{"formula": "C6H8Cl2N4", "sg": "#15", "xc": "r2SCAN+rVV10", "H–N nearest-neighbor distance [Å]": 1.05, "C–H nearest-neighbor distance [Å]": 1.08, "shortest C–C distance [Å]": 1.40, "H–Cl nearest-neighbor distance [Å]": 1.98}
{"formula": "K2B12H12", "sg": "#202", "xc": "r²SCAN", "K 3p PDOS per atom integrated over occupied states": 6.0, "band center ε_3p − E_VBM of occupied K states [eV]": -11.54, "B 2p PDOS per atom integrated over occupied states": 2.5, "band center ε_2p − E_VBM of occupied B states [eV]": -2.20, "H 1s PDOS per atom integrated over occupied states": 1.0, "band center ε_1s − E_VBM of occupied H states [eV]": -2.41}